Simulation summary

We ran r2SCAN+rVV10 on Sn5Sb4Se [I4/mmm, #139] and found that its elastic constant C11 is 100 GPa, its elastic constant C12 is 60.8 GPa, its elastic constant C13 is 21.2 GPa, its elastic constant C33 is 134 GPa, its elastic constant C44 is 17.9 GPa and its elastic constant C66 is 56.3 GPa. We ran r2SCAN on Ca2RhCu3Ga4 [P-4m2, #115] and found that its elastic constant C11 is 123 GPa, its elastic constant C12 is 57.0 GPa, its elastic constant C13 is 72.7 GPa, its elastic constant C33 is 141 GPa, its elastic constant C44 is 49.6 GPa and its elastic constant C66 is 41.8 GPa. When Sc8Ni2Ru [C2/m, #12] is calculated with r2SCAN, the D(EF) is 1.10 per eV per atom. When K2ZnGeS4 [I-4, #82] is calculated with r2SCAN+rVV10, the EFG Vzz (Zn) is 5.24 ×10²¹ V/m², the ηQ(Zn) is 0.00, the absolute value of the nuclear quadrupole coupling constant of zinc is 15.5 MHz, the frequency of the uppermost Zn NQR line is 4.64 MHz, the EFG Vzz (Ge) is 3.70 ×10²¹ V/m² and the ηQ(Ge) is 0.00. When CdC4N2H4Cl2 [C2/m] is calculated with GW (G0W0 from r2SCAN), the calculated bandgap is 5.30 eV. When SrEuBr2F2 [P4mm, #99] is calculated with r2SCAN+rVV10, the average QTAIM atomic volume of Sr is 17.0 Å³, the average QTAIM atomic volume of Eu is 18.6 Å³, the average QTAIM atomic volume of Br is 32.7 Å³ and the average QTAIM atomic volume of F is 13.2 Å³. When Ta2MoCo [P4/mmm] is calculated with r2SCAN, the minimum tantalum–cobalt bond distance d_min is 2.71 angstrom and the minimum tantalum–molybdenum bond distance d_min is 2.74 angstrom. We ran r2SCAN on ScRu2Ge2 [I4/mmm] and found that its formation energy from the elements is -0.54 eV per atom. We ran HSE06 on AgC2O2 [P2_1/c, #14] and found that its calculated bandgap is 2.78 eV. We ran r2SCAN on NdMg2 [Fd-3m] and found that its colour parameter L* is 77, its redness (a*) is 0.00, its CIELAB yellow-blue coordinate b* is -3 and its chroma (C*ab) is 3. We ran r2SCAN on Nb4V3Mo4 [C2/m, #12] and found that its volume-normalized absorption cross section of a small nanosphere in water (400–700 nm) is 11 μm²/μm³ and its volume-normalized absorption cross section of a small nanosphere in water (700–1350 nm) is 3.7 μm²/μm³. When YTaRh2 [P4/mmm, #123] is calculated with r2SCAN, the EFG Vzz (Rh) is -9.97 ×10²¹ V/m² and the ηQ(Rh) is 0.00. We ran r2SCAN+rVV10 shifted to the HSE06 gap on zincblende MgTe and found that its photon energy hν at the 10 per micron onset of direct absorption is 4.36 eV, its direct-transition absorption coefficient α(589 nm) is 0.00 per μm and its theoretical maximum power conversion efficiency of a 0.5 μm thick solar cell from direct absorption is 1.9 %. When Pt5AlSn [P4/mmm, #123] is calculated with r2SCAN, the mean imaginary part of the interband dielectric function from 800 to 2500 nm is 36. We ran r2SCAN on Y2AuGe [P21/m] and found that its real part ε1 of the complex permittivity for 633 nm light is 2.7 and its imaginary part of the dielectric function at 633 nm is 17. We ran r2SCAN on NiRh4Zn [C2/m] and found that its occupation n_3d per Ni atom is 8.8, its occupied Ni 3d band center relative to the Fermi level is -1.86 eV, its occupation n_4d per Rh atom is 8.3, its occupied Rh 4d band center relative to the Fermi level is -2.93 eV, its occupation n_3d per Zn atom is 10 and its occupied Zn 3d band center relative to the Fermi level is -7.24 eV. We ran r2SCAN+rVV10 on La4As3Se [I4/mmm, #139] and found that its colour parameter L* is 62, its redness (a*) is 0.00, its CIELAB yellow-blue coordinate b* is 1 and its chroma (C*ab) is 1. We ran r2SCAN on LaCu3Ge [Cmcm, #63] and found that its λ at the reflectance dip is 480 nm and its R at the reflectance dip is 42 %. We ran r2SCAN on MgPd5P2 [Immm] and found that its resistivity × MFP, worst axis is 18.2 ×10⁻¹⁶ Ω m². When DyHg [Pm-3m, #221] is calculated with r2SCAN, the spectral reflectance R(λ) at 450 nm is 53 %, the spectral reflectance R(λ) at 550 nm is 49 %, the spectral reflectance R(λ) at 633 nm is 48 % and the spectral reflectance R(λ) at 650 nm is 48 %. We ran r2SCAN on TlEuOs2O8 [C2/c, #15] and found that its magnetic moment is 0.00 μB/atom. When Sr3Pt2Ge2 [Immm, #71] is calculated with r2SCAN, the imaginary dielectric function ε2 (interband only) at 3 eV is 7.6 and the imaginary dielectric function ε2 (interband only) at 5 eV is 5.0. When SrCaAuAs [F-43m] is calculated with r2SCAN+rVV10, the effective mass of electrons is 0.16 m0. When Ag2Ga2Al3 [P-1, #2] is calculated with r2SCAN, the minimum silver–aluminum bond distance d_min is 2.81 angstrom and the minimum gallium–aluminum bond distance d_min is 2.83 angstrom. When CaRuO3 [R-3, #148] is calculated with r2SCAN, the magnetic moment is 0.00 μB/atom. When Cr2NiB2 [Immm, #71] is calculated with r2SCAN, the electron effective mass along a is 1.4 m0, the electron effective mass me* along the c direction is 2.5 m0 and the b-axis electron effective mass is 3.9 m0. When Y3Zn3Si [Imm2, #44] is calculated with r2SCAN, the elastic constant C44 is 52.5 GPa, the elastic constant C55 is 43.2 GPa and the elastic constant C66 is 61.4 GPa. We ran r2SCAN on PrCo2B2C [I4/mmm, #139] and found that its ħω_p is 3.22 eV, its r.m.s. Fermi speed is 3.66 ×10⁵ m/s, its ρ·λ is 18.5 ×10⁻¹⁶ Ω m², its lowest plasma frequency ωp is 2.16 eV, its largest principal plasma frequency is 3.64 eV and its ρλ along the most favorable axis is 14.2 ×10⁻¹⁶ Ω m². When K2CdNpS4 [P2/m, #10] is calculated with r2SCAN+rVV10, the formation energy relative to the convex hull is 20 meV/atom, the cohesive energy Ec is 4.05 eV per atom, the ρ_calc is 4.59 g/cc and the spin-orbit-corrected formation energy per atom is -1.498 eV per atom. We ran r2SCAN+U on FeGa2TeO8 [Cmmm, #65] and found that its B is 175 GPa. We ran r2SCAN on MgAgAs [Pnma, #62] and found that its spectral reflectance R(λ) at 450 nm is 52 %, its spectral reflectance R(λ) at 550 nm is 46 %, its spectral reflectance R(λ) at 633 nm is 45 % and its spectral reflectance R(λ) at 650 nm is 45 %. We ran r2SCAN+rVV10 on C12HNF10 [C2, #5] and found that its elastic constant C46 is 4.0 GPa.